At the PBEsol level, Rb2OsCl4Br2 in I4/mmm, tetragonal shows a minimum optical phonon frequency ω_min at the Γ point (imaginary modes negative) of 31.37 cm⁻¹. According to r²SCAN, Hf substituting for Sr in Sr2Pt3NiAl4 in C222 (1 in 6) has an energy of substitution of 1.0 eV.